SnZnSb<sub>2</sub> (R3m, no. 160) was studied in PET-MAD-S 1.6 (machine-learned potential), where its ΔE<sub>f</sub> equals -0.09 eV atom⁻¹.

In<sub>2</sub>WAsO<sub>8</sub> (Cmmm, no. 65) was studied in TPSS (remark: doubtful: it includes the strain energy of another functional's geometry), where its ΔE<sub>f</sub> equals -1.57 eV atom⁻¹.

Within AM05, vacancy-ordered double perovskite SnCs<sub>2</sub>Br<sub>6</sub> (Fm-3m, no. 225) is found to have a V/N of 35.4 Å³/atom.

In<sub>3</sub>CuP<sub>2</sub>Te<sub>2</sub> (P-4m2, no. 115) was studied in DFT-HSE06, where its computed band gap E<sub>g</sub> equals 0.83 eV.

Within PBEsol+D3(BJ), LiCa2AgBr6 (R3) is found to have an electron effective mass of 0.37 m₀.

Y2Zn2Al4SiGe (Amm2) was studied in DFT-r2SCAN, where its V/N equals 18.2 Å³/atom.

Al<sub>2</sub>InScN<sub>4</sub> (C2/m, no. 12) (+1% equibiaxial strain in (001)) was studied in DFT-PBEsol, where its V/N equals 10.2 Å³/atom.

AgPdSrGe<sub>2</sub> (F222, no. 22) was studied in DFT-PBEsol, where its computed band gap E<sub>g</sub> equals 0.00 eV.

AgNb<sub>8</sub> (I4/mmm, no. 139) (-1% equibiaxial strain in (001)) was studied in DFT-r2SCAN (remark: without LO-TO splitting), where its highest optical phonon frequency at Γ equals 230 cm⁻¹.

Within DFT-PBEsol, HfSiO<sub>4</sub> (I4<sub>1</sub>/amd, no. 141) (+0.5% uniaxial deformation along [001]) is found to have a strain energy of 0.298 meV/atom and a uniaxial tensile stress (negative in compression) of 1.965 GPa.

MoZr<sub>5</sub>N<sub>6</sub> (P-3m1, no. 164) was studied in PET-OMAD-S (machine-learned potential), where its min. optical phonon freq. at Γ (imag. as negative) equals 91.95 cm⁻¹.

zinc-blende GaAs (F-43m, no. 216) ([001] axis strained by +4.5%, remaining dimensions unchanged) was studied in GFN1-xTB (tight binding), where its strain energy equals 12.35 meV/atom and its uniaxial tensile stress (negative in compression) equals 3.556 GPa.

Pt<sub>5</sub>PdTa<sub>4</sub> (Amm2, no. 38) was studied in DFT-r2SCAN, where its crystallographic density D<sub>x</sub> equals 18.77 g/cm^3, its mean nearest-neighbor separation equals 2.775 Å, its unit cell dimension a equals 3.976 Å, its unit-cell parameter b equals 3.991 Å, its length of lattice vector c equals 20.13 Å and its mean bond length at the Pd site for 12-fold coordination equals 2.832 Å.

Within HSE06+D3(BJ), PSeCl (R3m, no. 160) is found to have a computed lowest direct bandgap of 1.511 eV.

Ge3Si5 (R3m) (-1.6% uniaxial strain along [0001]) was studied in DFT-r2SCAN, where its strain energy equals 3.068 meV/atom and its uniaxial tensile stress (negative in compression) equals -2.926 GPa.

Ta<sub>2</sub>CAs (R3m, no. 160) was studied in DFT-PBEsol, where its min. optical phonon freq. at Γ (imag. as negative) equals 129.3 cm⁻¹, its phonon-limited in-plane resistivity ρ<sub>ab</sub> at 300 K equals 21.40 uOhm cm, its phonon-limited resistivity along the c axis at 300 K equals 17.36 uOhm cm, its λ<sub>e</sub>-ph equals 0.627 and its electron mean free path at 300 K equals 5.752 nm.

Within DFT-PBEsol, ZrAgInSn (Pmmm) is found to have a density of states within about 0.2 eV of the Fermi energy of 0.370 states/eV per atom, an average band velocity magnitude at E<sub>F</sub> of 6.181 10⁵ m/s, a Hill-averaged shear modulus G<sub>H</sub> of 41.63 GPa, an isotropic Young's modulus in the Voigt–Reuss–Hill (VRH) scheme of 109.7 GPa, a Drude ħω_p (rms average over x, y and z) of 5.162 eV and a direction-averaged resistivity scaling figure of merit (ρ<sub>0λ</sub>) of 14.69 10⁻¹⁶ Ω m².

CaLaPdZn2 (Imm2) (+2.4% biaxial strain in the (100) plane, other dimensions held) was studied in MGGAC, where its computed band gap E<sub>g</sub> equals 0.00 eV.

Within r2SCAN+rVV10, Sr4ZnAu (P4/mmm) is found to have a ΔE<sub>f</sub> of -0.23 eV atom⁻¹.

Within DFT-HSE06, NbCrBa<sub>2</sub>S<sub>5</sub>O (I4mm, no. 107) (remark: not the ground state; doubtful: it relaxed to a cell whose proportions differ from the given one's by over 8%) is found to have a max. atomic spin moment m<sub>s</sub> of 2.790 μ_B and a mixing enthalpy with respect to Fm-3m Ba<sub>2</sub>CrNbO<sub>6</sub> and Fm-3m Ba<sub>2</sub>CrNbS<sub>6</sub> of 28.95 meV/atom.

Within DFT (LDA), SnInMg<sub>2</sub>Sr (I4mm, no. 107) is found to have a ΔE<sub>f</sub> of -0.45 eV atom⁻¹.

Pt<sub>2</sub>YCa (P4/mmm, no. 123) (-0.75% uniaxial deformation along [001]) was studied in PET-OMat-S (machine-learned potential), where its V/N equals 21.6 Å³/atom.

CdAuAgMgCa (C222<sub>1</sub>, no. 20) was studied in MS1, where its V/N equals 22.8 Å³/atom.

In<sub>2</sub>Bi<sub>2</sub>SO<sub>5</sub> (P1, no. 1) was studied in DFT-r2SCAN, where its hole eff. mass (directional harmonic avg.) equals 1.129 m₀, its highest zone-center phonon frequency of the computed cell equals 561.8 cm⁻¹ and its mixing enthalpy with respect to R-3 BiInO<sub>3</sub> and R-3 BiInS<sub>3</sub> equals 50.62 meV/atom.